When O2 adsorbed at the bare (100) facet of TiN (coverage 0.86 per nm², intact) is calculated with r²SCAN+rVV10, the net Bader charge of the adsorbate is -1.11 e, the change in work function on adsorption (ΔΦ) is 0.81 eV and the size of the Hirshfeld-partitioned spin moment on the adsorbed species is 0.00 Bohr magnetons. When O in place of one Zr atom 1.1 Å below the Si-terminated ZrSi2(021) surface (axes c < a < b, O relaxes off the site) is calculated with r²SCAN+rVV10 on rescaled rev-vdW-DF2 geometries (remark: the same calculation in rev-vdW-DF2 missed its lab check on pure metals; metastable, as the impurity lies over 1 eV lower away from the site), the O-for-Zr substitutional energy with μ(O) = E(H2O, gas) − E(H2, gas) and μ(Zr) = E(solid Zr) per atom is 3.75 eV and the seg. energy (ref. like site at depth 4.6 Å, negative favors this site) is -0.68 eV. We ran r²SCAN ΔSCF on r²SCAN+rVV10 geometries on an F atom (bonded to C; one of 6 alike) of intact adsorbed hexafluorobutadiene on clean Si(100)-p(2×2) with buckled dimers (coverage 0.85 per nm²) (remark: not checked against measurements) and found that its ΔBE(F 1s) vs. F bonded to C at 1.31 Å in C4F6(g) is -3.65 eV, its initial-state part of the F 1s shift (relative to F bonded to C in gaseous C4F6, 1.31 Å from its heavy neighbour) is -1.65 eV and its final-state (screening) part of the F 1s shift (relative to F bonded to C in gaseous C4F6, 1.31 Å from its heavy neighbour) is -2.00 eV. We ran HSE06 + transition-state theory with r²SCAN prefactors on oxygen vacancy in low-density amorphous InGaZnO4 (5.53 g/cm³) (168-atom sample no. 5) (remark: a learned potential made the glass; not checked against measurements; corrected for the glass's own relaxation) and found that its Ea of defect diffusion in charge state +2, 100–400 °C is 1.42 eV and its log10 of the diffusion pre-exponential factor D0 in cm²/s, charge state +2, 100 to 400 °C is -1.7.